Within r2SCAN+rVV10, TlVF3 (thallium vanadium fluoride) (space group P6_3/mmc, no. 194) is found to have a mean atomic volume of 14.9 Å³ per atom.
Within r2SCAN+U+rVV10, Sr2MnO3(OH) (space group P2_1, no. 4) is found to have a formation energy of -2.49 eV per atom.
Within r²SCAN, SrSiOS2 (space group Cm, no. 8) is found to have a mean atomic volume of 24.3 Å³ per atom.
Within HSE, OsSbAs (space group P2_1/c, no. 14) is found to have a calculated minimum direct energy gap of 1.24 eV.
Within r²SCAN, KSrGdWO6 (space group F-43m, no. 216) is found to have a maximum local magnetic moment of 6.83 μ_B, a magnetization of 0.56 T and an energy change from FM to the most stable non-FM ordering of 0.0 meV per magnetic atom.
Cs2TiGa2As4 (space group P42/mcm) was studied in r2SCAN+rVV10, where its compression modulus equals 34 GPa.
MnTcI2Br4 (space group C2, no. 5) was studied in r2SCAN+U, where its crystallographic density Dx equals 4.54 g/cm3 and its signed distance to the hull of all other phases (positive above) equals 7 meV/atom.
Li6NBr3 (space group Fm-3m, no. 225) was studied in r²SCAN, where its crystallographic density Dx equals 2.73 g/cm3 and its E_coh per atom equals 3.01 eV per atom.
Ba2CuPdO4 (space group C2/m) was studied in r²SCAN, where its crystallographic density Dx equals 6.30 g/cm3, its signed distance to the hull of all other phases (positive above) equals 3 meV/atom and its E_coh per atom equals 4.76 eV per atom.
Li4Sc2MgB2 (lithium scandium magnesium boride) (space group P-6m2, no. 187) was studied in r²SCAN, where its mean atomic volume equals 18.2 Å³ per atom.
Within r²SCAN, Cs2AuO (cesium gold oxide) (space group Pnnm, no. 58) is found to have a crystallographic density Dx of 6.53 g/cm3, a signed distance to the hull of all other phases (positive above) of 66 meV/atom and an E_coh per atom of 2.79 eV per atom.
Within r²SCAN, YCoGa (space group Pnma) is found to have a crystallographic density Dx of 6.62 g/cm3, a signed distance to the hull of all other phases (positive above) of 52 meV/atom, an E_coh per atom of 4.35 eV per atom and a total density of states (TDOS) at EF of 0.59 per eV per atom.
Within r2SCAN+rVV10, BaPb3Br4F4 (space group P4mm, no. 99) is found to have a shear elastic modulus of 20 GPa and a modulus of elasticity of 53 GPa.
CsCuCdSe2 (cesium copper cadmium selenide) (space group I-4m2, no. 119) was studied in r²SCAN, where its mean atomic volume equals 27.4 Å³ per atom.
the Y-Pt-Be compound YPt2Be2 (space group I4/mmm, no. 139) was studied in r²SCAN, where its crystallographic density Dx equals 10.63 g/cm3, its E_coh per atom equals 5.51 eV per atom and its total density of states (TDOS) at EF equals 0.406 per eV per atom.
MoKrCl3 (space group P6_3/mmc, no. 194) was studied in HSE, where its maximum local magnetic moment equals 1.91 μ_B, its magnetization equals 0.00 T and its energy change from FM to the most stable non-FM ordering equals -233 meV per magnetic atom.
Within r2SCAN+U fit to orders, Monte Carlo, NaNiFeF6 (sodium nickel iron fluoride) (space group R3, no. 146) (transition: Curie) is found to have a Curie temperature from exchange parameters fitted to energies of magnetic configurations of 236 K.
Within r²SCAN, CoCrO(AsO4) (space group C2/c, no. 15) is found to have a calculated minimum direct energy gap of 1.75 eV.
Within r²SCAN, La6In2ON (space group Fm-3m) is found to have a shear elastic modulus of 42.3 GPa and a modulus of elasticity of 106 GPa.
YAlGe (yttrium aluminum germanide) (space group Cmcm, no. 63) was studied in r²SCAN, where its formation energy equals -0.72 eV per atom.
NiS2O7 (space group C2, no. 5) was studied in r2SCAN+U, where its formation energy equals -1.42 eV per atom.
Within r2SCANh, scandium aluminate perovskite is found to have a calculated band-gap energy of 6.22 eV.
Within r2SCAN+rVV10, Rb2CaCl4 (rubidium calcium chloride) (space group I4/mmm, no. 139) is found to have a magnetization M of 0.00 μB per atom.
Within r²SCAN, RbB2F7 (space group C2, no. 5) is found to have a formation energy of -3.14 eV per atom.